First-principles data

formula	symmetry	theory	result
HoTe2O5Cl	P-1	r²SCAN+rVV10	C44 10.2 GPa; C55 11.0 GPa; C66 44.7 GPa; C14 -0.2 GPa; C15 1.1 GPa; C16 -16.9 GPa
Ca2ZnSb2	Cmc21	r²SCAN + spin-orbit coupling	valence-band spin splitting 62 meV; valence-band spin-splitting coefficient α 1.3 eV Å; conduction-band spin splitting 0.00 meV; conduction-band spin-splitting constant α 0.19 eV Å
MnSc2CrO6	P21/c	r²SCAN+U	magnetic moment 0.00 μB/atom
Tb3Fe5O12	Ia-3d	r²SCAN+U	d_NN(Fe–O) 1.87 Å; d_NN(Tb–O) 2.36 Å
CsNdTe2	R-3m	r²SCAN+rVV10	effective mass of holes in the a–b plane 0.40 mₑ; m_h* (∥ c) 2.4 mₑ
La4NiTe3	Cmmm	r²SCAN+rVV10	calculated energy gap 0.00 eV
Rb2BaNp2S7	I4/mmm	r²SCAN+rVV10	occupied Np 5f band center relative to the valence band maximum -1.40 eV; S 3p electron count per atom (filled states) 4.6; occupied S 3p band center relative to the valence band maximum -2.19 eV
CoRh3Ir12	P4/mmm	DFT (r2SCAN)	Co spin moment magnitude (with SOC) 2.01 Bohr magnetons